- α-cristobalite SiO2(101) with 4.9 single silanols per nm², band of the antisymmetric C-H stretch of CH3 bonded to Si (6 modes per cell) at the reacting site before the step O-SiMe3* + InMe3 → O-InMe2* + SiMe4 (earlier: SiMe3(NMe2) binds at O-H and loses NMe2 as HNMe2), 1.6 nm² cell: PBEsol mean length of the stretching bonds 1.104 Å